At the HSE06 ΔSCF on r2SCAN+rVV10 geometries level, a C atom (in CO; bonded to O, and to O and C of the surface) of reacted CO (turned into C2H3O (with CH3 from the slab, on O)) on (101) facet of SiO$_2$ in the α-cristobalite phase capped with 4.9 OCH$_3$ per nm² (adsorbed at a surface density of 0.61 × 10¹⁴ per cm²) (remark: its lab check passed, but had no case like this; other products may be lower; less sure, as electrons probably drifted into a level that the hole pulls down) shows a C 1s binding energy (referenced to the vacuum level of the adsorbate-free surface, calibrated to one measured line) of 294.01 eV.